Computed values

| Compound | Space group | System | Theory | Remark | Result |
|---|---|---|---|---|---|
| In2Ga5N7 | I-4m2, No. 119 | -0.8% biaxial strain in the (001) plane | GGA-PBEsol | - | computed band gap E_g 0.74 eV |
| SnGeSi2O8 | Immm, No. 71 | at 12 GPa | HSE06@PBE | - | computed band gap E_g 5.03 eV |
| Ga3AlN4 | Amm2, No. 38 | +1% uniaxial strain along [010] | GGA-PBE | - | effective mass of electrons 0.20 m₀ |
| BaCaNb2O6 | P4/mmm, No. 123 | -0.75% biaxial strain in the (110) plane | GGA-PBEsol | doubtful | mean density of states in a window of roughly ±0.2 eV centred on E_F 0.242 states/eV per atom |
| W3MoSe8 | P-6m2, No. 187 | -2% biaxial strain in the (0001) plane | LDA | - | computed band gap E_g 0.86 eV |
| BaSrTi2O6 | Fm-3m, No. 225 | +1.5% biaxial strain in the (001) plane | r²SCAN | - | V/N 12.6 Å³ per atom |
| Mg4ZrN4 | P-43m, No. 215 | +1.5% biaxial strain in the (001) plane | GW (G0W0@PBEsol) | - | computed minimum vertical band gap 3.553 eV |
| MgZn3O4 | P3m1, No. 156 | -3% uniaxial strain along [0001], other dimensions held | GGA-PBEsol | - | elastic strain energy 6.814 meV per atom; σ_uniaxial (tensile > 0) -5.740 GPa |